r2SCAN and HSE06 gives MnInAlS4 (I-4) an optical dielectric constant of 4.88, an ionic permittivity of 2.88, a refractive index of 2.21, a birefringence Δn of 0.021, an electronic zero-frequency reflectivity R(0) of 0.142 and an electronic polarizability α_e of 21.9 Å³ per formula unit.
r2SCAN predicts that Rh2Sr3O6 (#167) (at T = 600 K) has an a-axis lattice thermal conductivity of 2.1 W/(m·K), a κ_lat (b axis) of 2.1 W/(m·K) and a κ_lat (c axis) of 3.8 W/(m·K).
r2SCAN gives Ag2W2O7 (P-1) a F_vib(50 K) of 63 meV per atom, a F_vib(100 K) of 60 meV per atom, a F_vib(200 K) of 45 meV per atom, a F_vib(298 K) of 23 meV per atom, a F_vib(600 K) of -81 meV per atom and a F_vib(1000 K) of -274 meV per atom.
r2SCAN+rVV10 gives BeZnTe2 (#122) (at T = 300 K) a size of cubic forces relative to harmonic forces in per cent for classical thermal motion of 19, a 100 × τ_4ph⁻¹/τ_total⁻¹ for heat-carrying modes of 10 and a coherence contribution to lattice thermal conductivity in percent of 1.
r2SCAN+U and HSE06 predicts that Mo3Ni2O8 (#186) has a largest squared electromechanical coupling factor for thickness-shear vibration of 8.1 %, a maximum effective transverse piezoelectric coefficient e_31,f of 0.82 C/m2 and a (e_31,f²/ε)_max of 6.0 GPa.
r2SCAN+rVV10 gives Sc2SbTe (#194) a pressure derivative of the highest mode frequency of 5.4 cm-1/GPa, a Gruneisen parameter of the highest phonon mode of 1.65, a lowest mode gamma of vibrations at 50 cm-1 or higher of 1.2 and a bulk modulus B of 71 GPa.
r2SCAN+U gives VSiF6 (#148) (at T = 600 K) a median phonon MFP for thermal transport of 14 nm, a median speed of heat-carrying phonons of 3.5 km s⁻¹ and a median relaxation time of heat-carrying phonons of 3.7 ps.
r2SCAN+rVV10 gives InGaS3 (Cmc21) (at 300 K) an a-axis lattice thermal conductivity of 8.2 W/(m·K), a κ_lat (b axis) of 1.4 W/(m·K) and a κ_lat (c axis) of 7.1 W/(m·K).
r2SCAN predicts that half-Heusler IrHfSb has a one-dimensional r.m.s. amplitude of vibration of hafnium atoms at 298 K of 0.058 Å, a one-dimensional r.m.s. amplitude of vibration of iridium atoms at 298 K of 0.059 Å and a one-dimensional r.m.s. amplitude of vibration of antimony atoms at 298 K of 0.061 Å.
HSE06 with spin–orbit coupling predicts that ordered Hg0.5Cd0.5Te (#115) has a Seebeck coefficient along a at zero doping and T = 300 K of -590 μV K⁻¹, a Seebeck coefficient along a at zero doping and T = 600 K of -286 μV K⁻¹, a Seebeck coefficient along a at zero doping and T = 900 K of -188 μV K⁻¹, an intrinsic c-axis thermopower at 300 K of -586 μV K⁻¹, an intrinsic c-axis thermopower at 600 K of -284 μV K⁻¹ and an intrinsic c-axis thermopower at 900 K of -186 μV K⁻¹.
r2SCAN with spin–orbit coupling gives Ba2SnSbAs (P21/m) (remark: The undoped crystal's own electrons and holes change the coefficient by 10 μV/K or more up to 10¹⁹ per cm³ at 300 K, up to 10²⁰ at 600 K and up to 10²⁰ at 900 K, and the second set's often at heavier doping and lower temperature too. Those values, of which some even have their sign reversed, hang on the gap, and on giving electrons and holes the same relaxation time. r2SCAN usually makes a gap too narrow. HSE06 gives these bands a gap of 0.28 eV) a σ/τ in the direction of maximum conductivity at zero doping and T = 300 K of 0.39 ×10¹⁸ per Ω m s, a σ/τ in the direction of maximum conductivity at zero doping and T = 600 K of 2.6 ×10¹⁸ per Ω m s, a σ/τ in the direction of maximum conductivity at zero doping and T = 900 K of 6.3 ×10¹⁸ per Ω m s, an undoped electrical conductivity over relaxation time along the second principal axis at 300 K of 0.14 ×10¹⁸ per Ω m s, an undoped electrical conductivity over relaxation time along the second principal axis at 600 K of 0.81 ×10¹⁸ per Ω m s and an undoped electrical conductivity over relaxation time along the second principal axis at 900 K of 1.7 ×10¹⁸ per Ω m s.
r2SCAN+rVV10 and r2SCAN predicts that HgTl2SiSe4 (#121) has a C11 of 48.5 GPa, a C12 of 23.1 GPa, a C13 of 19.8 GPa, a C33 of 80.5 GPa, a C44 of 10.3 GPa and a C66 of 10.6 GPa.